TaNb4VC3 (P3m1)
functional: rev-vdW-DF2
electronic DOS in a window of about ±0.4 eV centered on the Fermi energy: 0.518 states/eV per atom

BaGe2 (Cmmm)
functional: SOGGA
electronic DOS in a window of about ±0.4 eV centered on the Fermi energy: 0.484 states/eV per atom